| crystal | symmetry | case | theory | remark | result |
|---|---|---|---|---|---|
| cubic C | Fd-3m | compressed along the [100] axis, cell otherwise free to relax | r²SCAN | - | lowest phonon frequency (over a small supercell's wavevectors without the translations, negative if imaginary, at 24% compressive strain) 17.15 THz |
| H-covered Si(001)-2×1 | - | reaction Ga(CH3)3(g) + H* → Ga(CH3)2* + CH4(g) (exchange with a surface group; the two bonds swap partners) at a surface Si atom, 2.36 nm² cell | rev-vdW-DF2//r2SCAN+rVV10 | not checked against measurements | activation barrier (from the adsorbed state) 1.00 eV; transition-state energy (relative to the separated reactants) 0.56 eV; reverse barrier (from the adsorbed products) 1.65 eV; overall barrier (largest rise from any state to a later one, desorption included) 1.00 eV |
| bare, unpassivated (110) NiAl | - | surface Al atom (bonded to 6 Ni and 4 Al, and to Cl of the adsorbate; 0.1 Å above the adsorbate-free surface's top heavy atom; one of 3 alike) beside reacted GeCl4 (split into Cl3Ge (on Al and Ni) and Cl (on Al and Ni)), θ = 1.08 nm⁻² | RPBE ΔSCF on r2SCAN+rVV10 geometries | its lab check passed, but had no case like this; other products may be lower | core-level Al 2p3/2 binding-energy shift (relative to the substrate's own line) 0.39 eV |
| non-crystalline Si₄O₅N₂ | - | one triplet O2 molecule, bottleneck of one simulation box, ring composition Si8N3O5, nearest atom of the unperturbed glass 1.96 Å from the center, minimum guest–host separation r(O···O) = 2.42 Å | r2SCAN+rVV10 | a learned potential made the glass; the search can miss sites where the gas takes an electron or reacts | length of the hop over the barrier 6.9 Å; largest net move of an atom of the glass in the hop over the barrier 0.1 Å; barrier of that single hop from its shallower side (at coarser settings) 0.96 eV; barrier of that single hop from its deeper side (at coarser settings) 0.98 eV |